## F/a-HfO<sub>2</sub> at 6.7 F atoms nm⁻², surface Hf atom (bonded to 3 O and 3 F, and to O of the adsorbate; 2.7 Å below the adsorbate-free surface's top heavy atom) beside intact adsorbed iPrOH, 0.84 nm⁻² coverage
PBEsol ΔSCF on r2SCAN+rVV10 geometries results
remark: its lab check passed, but had no case like this; one small patch, and a learned potential made the glass; the surface is metastable, as it has a lower form; its calibration, in a metal, may not carry over; a bond of the surface opens; less sure for a transition metal in a compound
core-level Hf 4f7/2 binding energy (from the vacuum level of the adsorbate-free surface, calibrated to one measured line): 22.15 eV